Calculations on Pt<sub>5</sub>MgAs [P4/mmm] (r2SCAN structure) with PBEsol + Boltzmann transport with a constant relaxation time (remark: the same calculation in r2SCAN missed its lab check on Hall coefficients for a constant mean free path) yield an ordinary Hall coefficient for B ∥ a and ω<sub>cτ</sub> ≪ 1 at 295 K (R<sub>H</sub> < 0 for electrons) of 4.29 ×10⁻¹⁰ m³/C, a R<sub>H</sub> (ordinary, B → 0, B ∥ c, T = 295 K, negative if electron-like) of 2.08 ×10⁻¹⁰ m³/C and a direction-averaged initial slope dρ_H/dB of the ordinary Hall resistivity at 295 K (negative if electron-like) of 3.55 ×10⁻¹⁰ m³/C.
Calculations on PdSe [P4<sub>2</sub>/m] (r2SCAN structure) with LAK + Boltzmann transport with a constant mean free path (remark: the same calculation in r2SCAN missed its lab check; its Fermi surface is small, so slight doping could change this greatly; it has a gap, or nearly one, in some functional, so may be no metal) yield an ordinary Hall coefficient for B ∥ a and ω<sub>cτ</sub> ≪ 1 at 295 K (R<sub>H</sub> < 0 for electrons) of -486 ×10⁻¹⁰ m³/C, a R<sub>H</sub> (ordinary, B → 0, B ∥ c, T = 295 K, negative if electron-like) of -652 ×10⁻¹⁰ m³/C and a direction-averaged initial slope dρ_H/dB of the ordinary Hall resistivity at 295 K (negative if electron-like) of -541 ×10⁻¹⁰ m³/C.